First-principles data

- Im-3m K(110) on F-43m InP(110): r2SCAN+rVV10 closest atomic contact across the interface 3.10 Å, interface dipole -1.63 eV
- cubic Ag(111) on an orthorhombic GeAsSe(001) substrate: r2SCAN+rVV10 closest atomic contact across the interface 2.68 Å, interface dipole 0.180 eV
- P6/mmm TaB2(0001) on P63/mmc MoTe2(0001): r2SCAN+rVV10 closest atomic contact across the interface 2.83 Å, interface dipole 0.551 eV
- hexagonal Dy(0001) on a hexagonal WS2(0001) substrate: r2SCAN+rVV10 closest atomic contact across the interface 2.72 Å, interface dipole -1.18 eV
- P4/mmm FePd(001) on P-4m2 InGaP2(112) [zincblende (110)]: r2SCAN+rVV10 closest atomic contact across the interface 2.27 Å, interface dipole -0.186 eV
- orthorhombic CaNb2O4(100) on a tetragonal AgLaOS(001) substrate: r2SCAN+rVV10 closest atomic contact across the interface 2.76 Å
- Fm-3m Al(100) on Fm-3m SnF3(100): r2SCAN+rVV10 closest atomic contact across the interface 1.84 Å, interface dipole -0.514 eV
- monoclinic Cu6Sn5(100) on a TiO2(101) (I4_1/amd) substrate: r2SCAN+rVV10 closest atomic contact across the interface 1.94 Å, interface dipole -0.603 eV
- hexagonal Mg(10-11) on an orthorhombic BaGeO3(001) substrate: r2SCAN+rVV10 closest atomic contact across the interface 2.02 Å, interface dipole 1.92 eV
- Fm-3m Pt(110) on P-4m2 AlInP2(100) [zincblende (110)]: r2SCAN+rVV10 closest atomic contact across the interface 2.28 Å, interface dipole 0.448 eV
- orthorhombic NiSi(001) on a rhombohedral Ba2PCl(10-14) substrate, fit 2: r2SCAN+rVV10 closest atomic contact across the interface 2.22 Å, interface dipole 2.17 eV
- Pm-3n Nb3Te(100) on P-1 HfZrO4(001) [baddeleyite (001)]: r2SCAN+rVV10 closest atomic contact across the interface 2.11 Å, interface dipole -0.430 eV